DFT results

- HfZrTi<sub>2</sub>O<sub>8</sub> [#3]: r²SCAN shortest bond length from Zr to its first coordination sphere 2.039 Å, distance from zirconium to the furthest atom in its first coordination sphere 2.164 Å